cubic MgHfIrAl [F-43m] was studied in r2SCAN, where its mean atomic volume equals 16.2 Å³ per atom.
cubic VW [Fd-3m] (ε_biax = +1.5% in the (111) plane) was studied in PBEsol+DMFT, where its largest long-lived d-shell local moment in the paramagnetic state equals 0.234 μB, its instantaneous d-shell moment (maximum over sites) equals 1.855 μB and its QP mass enhancement equals 1.200.
Within HSE06, ScAgTe2 [R3m] is found to have a theoretical smallest direct gap of 1.885 eV.
Within r2SCAN, Rb2HgZnF6 [Fm-3m] (remark: doubtful) is found to have a hole effective mass (harmonic mean over directions) of 0.965 m_0.